Relaxed structures from a DFT study of the reaction MoO2Br2* → MoO2Br* + Br* on Si-terminated tetragonal MoSi2(112) precovered with 8.1 Cl per nm²

They can include metastable forms and reference structures, such as a clean host or a free molecule. Learned potentials proposed many of the starting structures, and made any amorphous part.

A slab (Cl10Mo24Si60), relaxed in rev-vdW-DF2 with the first 48 atoms held:
94
Lattice="12.8556 0 0 -3.222 9.6417 0 0 0 27.5" pbc="T T F"
Si 3.178 3.18 6
Si 9.606 3.18 6
Si -0.039 6.394 6
Si 6.389 6.394 6
Si 3.172 9.608 6
Si 9.6 9.608 6
Si 5.609 2.397 6.673
Si 12.036 2.397 6.673
Si 2.392 5.611 6.673
Si 8.82 5.611 6.673
Si -0.825 8.825 6.673
Si 5.603 8.825 6.673
Mo 1.581 1.583 7.321
Mo 8.009 1.583 7.321
Mo 4.793 4.797 7.321
Mo 11.22 4.797 7.321
Mo 1.576 8.011 7.321
Mo 8.004 8.011 7.321
Si 3.982 0.769 7.968
Si 10.41 0.769 7.968
Si 0.765 3.983 7.968
Si 7.193 3.983 7.968
Si 3.977 7.197 7.968
Si 10.404 7.197 7.968
Si 3.196 3.199 8.641
Si 9.624 3.199 8.641
Si -0.02 6.413 8.641
Si 6.407 6.413 8.641
Si 3.191 9.627 8.641
Si 9.619 9.627 8.641
Mo 5.597 2.385 9.289
Mo 12.024 2.385 9.289
Mo 2.38 5.599 9.289
Mo 8.808 5.599 9.289
Mo -0.836 8.813 9.289
Mo 5.591 8.813 9.289
Si 1.57 1.571 9.937
Si 7.997 1.571 9.937
Si 4.781 4.785 9.937
Si 11.209 4.785 9.937
Si 1.564 7.999 9.937
Si 7.992 7.999 9.937
Si 4 0.787 10.609
Si 10.428 0.787 10.609
Si 0.784 4.001 10.609
Si 7.212 4.001 10.609
Si 3.995 7.215 10.609
Si 10.423 7.215 10.609
Mo -0.034 6.404 11.218
Mo 6.395 6.404 11.224
Mo 9.608 9.616 11.243
Mo 3.21 3.193 11.283
Mo 9.611 3.179 11.259
Mo 3.188 9.622 11.288
Si -0.784 2.368 11.868
Si 5.571 2.415 11.877
Si 2.363 5.616 11.874
Si -0.846 8.821 11.882
Si 5.56 8.843 11.869
Si 8.795 5.624 12.022
Si 8.147 1.551 12.602
Si 4.82 4.833 12.605
Si -1.599 4.882 12.644
Si 1.554 7.991 12.607
Si 8.149 7.999 12.61
Si 1.528 1.486 12.861
Mo 4.035 0.743 13.149
Mo 0.768 4.01 13.109
Mo 3.982 7.197 13.144
Mo 10.5 0.81 13.216
Mo 7.199 4.01 13.162
Mo -2.35 7.265 13.206
Si 9.824 3.178 13.749
Si 3.024 3.391 13.771
Si 6.23 8.116 14.026
Si 3.075 9.329 13.999
Si 6.301 1.979 14.172
Si -3.182 9.539 14.168
Si -0.218 6.066 14.357
Si -0.354 8.533 14.422
Si -0.631 2.404 14.486
Si 2.259 5.844 14.478
Si 5.99 5.832 14.476
Si 8.525 4.536 15.127
Cl 3.802 2.174 15.402
Cl 9.328 6.484 15.402
Cl 9.613 0.051 15.549
Cl 9.722 9.299 16.297
Cl -0.707 5.67 16.358
Cl 11.919 2.542 16.534
Cl 2.521 5.602 16.535
Cl 0.154 8.783 16.451
Cl 5.793 5.771 16.565
Cl 8.552 3.741 17.023
